1. orthorhombic In3BP3Sb (Amm2): GGA-PBEsol bulk elastic modulus 70 GPa
2. monoclinic Ga2Sc3YN6 (P2/m): GGA-PBEsol bulk elastic modulus 191 GPa
3. hexagonal Ca3BSbO3 (P63/mmc): MACE-MPA-0+D3(BJ) (machine-learned potential) bulk elastic modulus 68 GPa
4. L12 PtCo3: AM05 bulk elastic modulus 237 GPa
5. orthorhombic NbCrC2 (Pmm2): HSE bulk elastic modulus 324 GPa
6. tetragonal AgScSe2 (P-421m): LDA bulk elastic modulus 75 GPa
7. trigonal TiGe2O6 (P-31m): GGA-PBEsol bulk elastic modulus 235 GPa
8. orthorhombic Al4CuTi (Cmmm): GGA-PBEsol bulk elastic modulus 86 GPa
9. orthorhombic CuNiRuTa (Pmmm): MACE-MPA-0 (machine-learned potential) bulk elastic modulus 239 GPa
10. Ti2PtRuSi2 (Pmn21): GGA-PBEsol bulk elastic modulus 208 GPa
11. Mg2Ge3S3Se2 (R-3m): GGA-PBEsol bulk elastic modulus 70 GPa
12. tetragonal AgPbO2 (P4/mmm): GGA-PBEsol bulk elastic modulus 111 GPa